{"formula": "BMo₃", "sg": "P4₂/n, tetragonal", "xc": "r2SCAN", "density [g/cm³]": 9.46, "energy above competing phases [meV/atom]": 93, "cohesive energy [eV/atom]": 5.94, "states at Fermi level [per eV per atom]": 0.57}
{"formula": "AgCu2AsS4", "sg": "I-4", "case": "(100) surface", "xc": "r2SCAN", "surface energy [J/m²]": 0.4}
{"formula": "TeSeO4", "sg": "Pmc21", "xc": "HSE06", "theoretical band gap [eV]": 4.2}
{"formula": "BiGa₅Ge₂", "sg": "C2/m, monoclinic", "xc": "r2SCAN", "net moment [μB per atom]": 0.0}
{"formula": "AsCa₂Fe₄Si₃", "sg": "Amm2, orthorhombic", "xc": "r2SCAN", "shear modulus [GPa]": 63, "Young's modulus [GPa]": 152}
{"formula": "As₂Ba₃GaLiO₅Sc₂", "sg": "I4̄m2, tetragonal", "case": "light: sun, lifetime: 1, gap: G0W0, bands: semilocal", "xc": "a photovoltaic cell's simulation (drift-diffusion, with G0W0's gap and AMSET on r²SCAN's bands)", "cell efficiency in sunlight [%]": 16.3, "open-circuit voltage in sunlight [V]": 1.05, "short-circuit current per watt in sunlight [mA/W]": 192, "fill factor in sunlight [%]": 81}
{"formula": "CrF₇Mo", "sg": "P1̄, triclinic", "xc": "r²SCAN+U+rVV10", "remark": "the magnetic order is undecided", "largest atomic moment [μB]": 2.40, "magnetisation [T]": 0.05, "lead of parallel spins over the best other order [meV per magnetic atom]": -6}
{"formula": "defect chalcopyrite ZnGa2Se4", "sg": "I-4", "xc": "AFQMC on cohesion (against r²SCAN)", "correction by AFQMC to the cohesive energy [eV per atom]": 0.07}
{"formula": "C₂Re₂Ta (101̄4) surface", "sg": "R3̄m, rhombohedral", "xc": "r2SCAN", "work function [eV]": 4.2}
{"formula": "Al₄As₂Se₃", "sg": "Cmc2₁, orthorhombic", "xc": "r²SCAN+rVV10", "energy of formation [eV per atom]": -0.8}
{"formula": "Al₂GeNiO₆", "sg": "R3, rhombohedral", "xc": "r2SCAN", "volume [Å³ per atom]": 9}
{"formula": "Fe₉O₁₀", "sg": "P1̄, triclinic", "xc": "r²SCAN+U", "shear modulus [GPa]": 65, "Young's modulus [GPa]": 172}
{"formula": "TiW2Co", "sg": "Fm-3m", "case": "(311) surface", "xc": "PBEsol", "surface energy [J/m²]": 2.6}
{"formula": "NiTe₂ (120) surface", "sg": "Pnnm, orthorhombic", "case": "without spin polarization", "xc": "r²SCAN+rVV10", "surface energy [J/m²]": 0.4}
{"formula": "CoMn₃Ni₂", "sg": "R32, rhombohedral", "xc": "r2SCAN", "bulk modulus [GPa]": 136}
{"formula": "B₅CoFe₄Y₅", "sg": "P4/n, tetragonal", "xc": "r2SCAN", "remark": "the magnetic order is undecided", "largest atomic moment [μB]": 1.68, "magnetisation [T]": 0.31, "size of the spin polarisation at Fermi level [%]": 30, "lead of parallel spins over the best other order [meV per magnetic atom]": 3}
{"formula": "Ba2Mn2Fe7AlO16", "sg": "P2", "xc": "r²SCAN+U", "net moment [μB per atom]": 0.0}
{"formula": "Sc₄Te₅", "sg": "P6₃/mmc, hexagonal", "case": "without spin polarization", "xc": "r²SCAN+rVV10", "volume [Å³ per atom]": 28}
{"formula": "CaO₅Ru", "sg": "P6₃/mmc, hexagonal", "xc": "r2SCAN", "net moment [μB per atom]": 0.0}
{"formula": "MgNiO₄Zr", "sg": "P2₁/c, monoclinic", "xc": "r²SCAN+U", "volume [Å³ per atom]": 11}
{"formula": "C₂MnO₆Sr", "sg": "P1̄, triclinic", "xc": "r²SCAN+U", "energy of formation [eV per atom]": -2.2}
{"formula": "NbPSeTe₃", "sg": "P1, triclinic", "xc": "r²SCAN+rVV10", "energy of formation [eV per atom]": -0.4}
{"formula": "CsLaGe", "sg": "Pnma", "xc": "r2SCAN", "net moment [μB per atom]": 0.0}
{"formula": "AsC₃Sc₅", "sg": "C2/m, monoclinic", "xc": "r2SCAN", "density [g/cm³]": 4.00, "energy above competing phases [meV/atom]": 13, "cohesive energy [eV/atom]": 5.95, "states at Fermi level [per eV per atom]": 0.12}